A Cr_Al center in wurtzite aluminum nitride (-1 charge state with 4 unpaired e⁻) was studied in HSE06 hybrid DFT, where its distance between Cr and its nearest N neighbour equals 2.02 Å, its spring constant for stretching between chromium and the closest nitrogen atom equals 8.9 eV/Å², its d(Cr–N) for the 2nd–4th nearest N atoms equals 2.06 Å and its Cr–N stretching force constant for the 2nd to 4th nearest N atoms equals 4.9 eV/Å².